DFT results

formula, case, functional, remark, result
cyclo[C(C(C)(CH3))CHCC(C)CHCH]* → cyclo[C(C(C)(CH2))CHCC(C)CHCH]* + H* on Ru(10-11), -, rev-vdW-DF2, not checked against measurements, ΔE of reaction with adsorbates at infinite separation 0.05 eV
process CCl2BrI(g) + e⁻ → CCl2I(g) + Br⁺(g) + 2e⁻, -, r2SCAN-D4//ωB97X-D3(BJ), -, "Eth (thermochemical, 0 K) 13.86 eV"
process WOBr4(g) + e⁻ → WBr4(g) + O⁺(g) + 2e⁻, -, B2GP-PLYP-D3(BJ)//ωB97X-D3(BJ), not checked against measurements, "Eth (thermochemical, 0 K) 19.86 eV"
adlayer of chd on Ru/Si-terminated CsCl-type RuSi(110), "1.7 nm² cell, chd: 1,3-cyclohexadiene", r2SCAN+rVV10//rev-vdW-DF2, not checked against measurements, "coverage-averaged adsorption energy at 0.6/nm², per adsorbate, negative when stable -1.63 eV; coverage-averaged adsorption energy at 1.2/nm², per adsorbate, negative when stable -1.56 eV; coverage-averaged adsorption energy at 1.8/nm², per adsorbate, negative when stable -1.41 eV; coverage-averaged adsorption energy at 2.4/nm², per adsorbate, negative when stable -1.24 eV"
"SiOCH model surface of methylated a-SiO2 (2.8 Si-CH3/nm², 1.4 OH/nm²)", "reaction O-H* + TaCl5 → O-TaCl4* + HCl, lateral cell area: 1.45 nm²", optB88-vdW//r2SCAN+rVV10, r2SCAN+rVV10 missed its lab check on barriers; one patch of a glass that a learned potential made; the slab may have a lower form, "ETS − EIS, with the adsorbed state as initial state (IS) 0.59 eV; apparent activation energy relative to the separated reactants -0.43 eV"
"Cd-substituted GaN (P63mc, Ga-site dopant fraction 2.78%, dopant concentration 1.2×10²¹ cm⁻³)", "periodically doped with neutral impurities, r2SCAN cell parameters from before doping, excluding SOC", LAK on r2SCAN geometries, not checked against measurements; its carriers are neither clearly free nor bound; the valence band edge is ill-defined, "ΔE on doping, lowest split VBM level (minority spin) -0.176 eV; minority-spin spectral weight of the lowest level of the split valence band edge 46 %; doping-induced shift of the second-lowest level of the split valence band edge (minority spin) 0.307 eV; spectral weight of the second-lowest minority-spin level derived from the valence-band edge 50 %"
clean (001) surface of In0.5Ga0.5As in the β2(2×4) structure, "reaction 2 As (top layer) → As2(g) + a dimer vacancy (desorption of a group V dimer) at the two atoms of one dimer (bare As and bare As), upper dimer, 2.75 nm² supercell", rev-vdW-DF2//r2SCAN+rVV10, not checked against measurements; for the first to leave a perfect terrace; one random arrangement of the alloy, energy of reaction to the separated products 2.81 eV
reaction MoH2Cp2* + H* → MoHCp2* + H2* on Mo(110), -, harmonic transition-state theory on RPBE//rev-vdW-DF2, "only an estimate, as no saddle converged", "200 °C forward rate constant per site at unit coverages, log10(k/s⁻¹) 1.1; 300 °C forward rate constant per site at unit coverages, log10(k/s⁻¹) 3.6; 400 °C forward rate constant per site at unit coverages, log10(k/s⁻¹) 5.4; 300 °C reverse rate constant per site at unit coverages, log10(k/s⁻¹) -4.5"
"[InCl2(H2O)4]⁺(aq) → [InCl2(H2O)3]⁺(aq) step (octahedral → TBP, both in the singlet state)", equation balanced using liquid H2O, PBE0-D3(BJ)/SMD//B3LYP-D4 with no outer waters, not checked against measurements, ΔG⦵ at 25 °C 17.8 kJ/mol
HCl(aq) + In(OH)2(OIn(OH)2(H2O))(H2O)(aq) → InCl(OH)2(H2O)(aq) + In(OH)3(H2O)(aq), "un-ionized molecules at 1 M in pure water, without explicit solvation", DLPNO-CCSD(T)/CBS//B3LYP-D4 plus ωB97M-V/SMD solvation, checked against only a few measurements, free-energy change ΔG from reactants to products at 25 °C -59.2 kJ/mol
lone Cu adatom on an Ti-doped Cu(100) surface (1/4 of top-layer sites substituted), -, transition-state theory on PBEsol, "not checked against measurements; the added element's arrangement is assumed; the prefactor is assumed, and may be tenfold off", "atomic exchange rate per path, adatom with surface atom, at 25 °C 7.1e+07 s⁻¹; atomic exchange rate per path, adatom with surface atom, at 100 °C 6.7e+08 s⁻¹; atomic exchange rate per path, adatom with surface atom, at 250 °C 8.7e+09 s⁻¹; atomic exchange rate per path, adatom with surface atom, at 400 °C 3.6e+10 s⁻¹"
dissociation of Rh(CH3C(CH2)CH3)F5* into RhF5* and CH3C(CH2)CH3* on Al/Rh-terminated RhAl(110), -, harmonic transition-state theory on rev-vdW-DF2, "this method missed its lab check on barriers; only an estimate, as no saddle converged", "base-10 logarithm of the forward reaction rate constant in s⁻¹ at 200 °C 9.8; base-10 logarithm of the forward reaction rate constant in s⁻¹ at 300 °C 10.4; base-10 logarithm of the forward reaction rate constant in s⁻¹ at 400 °C 10.9; 300 °C reverse rate constant per site at unit coverages, log10(k/s⁻¹) 1.6"
SiH3I adsorbed on Si-terminated HfSi(210) (axes b < c < a), -, rev-vdW-DF2, "some starts fell apart, so it may be short-lived", smallest bond length between Si of the adsorbate and Hf of the surface 2.67 Å; shortest adsorbate-surface Si-Si bond length 2.68 Å; smallest bond length between H of the adsorbate and Hf of the surface 1.97 Å; smallest bond length between I of the adsorbate and Hf of the surface 3.01 Å; longest Si-H bond length in the adsorbate 1.64 Å; Si–I bond length in the adsorbate 2.83 Å
gas-phase electron-impact dissociative ionization e + Zr(NH2)2 → Zr(NH2)⁺ + NH2 + 2e, -, B2GP-PLYP-D3(BJ)//ωB97X-D3(BJ), not checked against measurements; a ground state's spin is unsure, "Eth (thermochemical, 0 K) 10.27 eV"
ZnSe, B in an interstitial position, HSE06 hybrid DFT, a lower state may be missing; a charge may not be stable; the host's gap may be too narrow; this method missed its lab check, charge-state transition level (+/0) referenced to the VBM 1.99 eV; charge-state transition level (+/0) under the CBM 0.43 eV; charge-state transition level (0/-) referenced to the VBM 2.21 eV; charge-state transition level (0/-) under the CBM 0.21 eV
the reaction SiH2I2* → SiH2I* + I* on Si-terminated CoSi2(111), -, RPBE//rev-vdW-DF2, "the reactant is unbound in this method, so this means little", "ETS − EIS, with the adsorbed reactant as initial state 0.57 eV"